Calculated properties

* Sc₄AuZnGa₂ (R3̄m), neutral Sc on the Au site (Sc_{Au}), 32-atom cell: DFT (r2SCAN) average DOS within approximately ±0.4 eV of the Fermi level 0.793 states/eV per atom
* ZrAuZn₂ (F4̄3m), neutral interstitial H (Hᵢ), 32-atom cell: DFT (PBEsol) average DOS within approximately ±0.4 eV of the Fermi level 0.363 states/eV per atom
* ZrRhZnIn (F4̄3m), Ta on the Zr site (Ta_{Zr}), 1 in 8: hybrid DFT (HSE06) average DOS within approximately ±0.4 eV of the Fermi level 0.195 states/eV per atom
* Sc₂Ga₈Al (P4/mmm), neutral Al on the Ga site (Al_{Ga}) (site 3 of 3), 44-atom cell: DFT (r2SCAN) average DOS within approximately ±0.4 eV of the Fermi level 0.334 states/eV per atom